Calculated properties

formula; symmetry; functional; calculated smallest direct gap [eV]
Rb2KCu3P2; R-3m; DFT-HSE06; 2.10
PbSbO2Cl; Cmcm; DFT-HSE06; 2.84